Formula  Space group  Case  Theory  Theoretical band gap [eV]  lab value
Ti4MoIr3 intermetallic  I4/mmm, No. 139  -  PBEsol+SOC  0.00  -
magnesium hafnium nitride MgHfN2  I4_1/amd, No. 141  -  HSEsol  1.69  -
hafnium molybdenum nitride HfMo3N4  C2/m, No. 12  -  WC  0.00  -
ordered GaTe0.25Se0.75  Cm, No. 8  ε_[010] = +2.4%, uniaxial  PBEsol0  1.89  -
ordered CaSrSi0.5Ge0.5  P-4m2, No. 115  at 4.5 GPa  LDA  0.38  -
cobalt selenide CoSe2  C2/m, No. 12  at 6 GPa  HISS  0.00  CoSe2 (pyrite, Pa-3) at ambient pressure: band gap 0 eV (a metal, no gap)
vanadium palladium gold sulfide V2PdAuS4  P312, No. 149  ε_[0001] = +1%, uniaxial  GGA-PBEsol  0.00  -
cadmium gallium bismuth selenide CdGaBiSe  R3m, No. 160  -  HSE  0.00  -
Ga4SbAs3  Cm  +3% uniaxial strain along [001]  HSE  0.29  GaAs0.75Sb0.25 (alloy, F-43m): band gap 1.08 eV (film, 300 K, photoemission)
scandium bismuth oxide ScBiO2  R-3m, No. 166  lattice parameters set to LuBiO2 values  HSE  0.00  -
Co2GaGeNb2  Pmc2_1, No. 26  -  SG4  0.00  -
chromium silicide CrSi  P2_1/c, No. 14  ε_[100] = -2%, uniaxial  GGA-PBEsol  0.00  unstrained CrSi (P213): band gap 0 eV (metallic, no gap)
CrPd3  I4/mmm  -  TM  0.00  -
lutetium nickel indium silicide Lu2Ni4InSi3  P-4m2, No. 115  -  LAK  0.00  -
Mo3AlC2  P63/mmc  on the lattice of Mo3GaC2  vdW-DF2  0.00  -
Br5ClCs2Hf  I4mm, No. 107  -  DD-RSH-CAM  5.85  -
hafnium titanium nitride Hf2TiN  Cmmm, No. 65  lattice parameters set to Hf2ZrN values  HSE12s  0.00  -
RhAu8 intermetallic  I4/mmm, No. 139  ε_[001] = +3%, uniaxial  SOGGA  0.00  -
Ba2UP2O10  C2/m  +2.25% biaxial strain in the (100) plane, other dimensions held  DD-PBE0  6.28  -
TaNbMo2  Pmmm  -3% biaxial strain in the (010) plane, other dimensions held  HSE  0.00  -
C4H6N4O3S2  P-1, No. 2  -  HSE06+D3  4.52  -
tungsten oxide WO2  Pbcn, No. 60  lattice parameters set to SnO2 values  GGA-PBEsol  0.00  -
C4H16B5NO11  P1  -1.5% biaxial strain in the (001) plane  HSE06+D3  7.26  -
PdPtLiZn intermetallic  I4/mmm, No. 139  -  r²SCAN  0.00  -